When one H2O molecule in amorphous SiO2 of low density (at one cell's bottleneck, centred 3.04 Å from the nearest atom of the undisturbed glass, closest contact H to O 2.51 Å) is calculated with r2SCAN on r2SCAN+rVV10 geometries (remark: not checked against measurements; the glass is a bond-switching model; one of the path's saddles is unconfirmed, so the barrier may be too low; a lower path may be missing), the barrier to permeation (highest point of the easiest path through the glass, relative to the free gas) is -0.17 eV and the barrier to diffusion (highest point of the easiest path through the glass, relative to the lowest site) is 0.22 eV.
We ran r2SCAN+rVV10 on one CO2 molecule in porous OSG (SiCOH) network of composition Si₂₇C₁₈O₄₅H₅₄ with three Si atoms for every two methyl groups (at the bottleneck of one simulation cell, centered 2.64 Å from the nearest atom of the unperturbed glass, shortest guest–host contact C···H 2.75 Å) (remark: not checked against measurements; the glass is a bond-switching model; one of the path's saddles is unconfirmed, so the barrier may be too low; a lower path may be missing) and found that its barrier to permeation (highest point of the easiest path through the glass, relative to the free gas) is -0.18 eV, its barrier to diffusion (highest point of the easiest path through the glass, relative to the lowest site) is 0.20 eV and its zero-point correction to the barrier to permeation is 0.01 eV.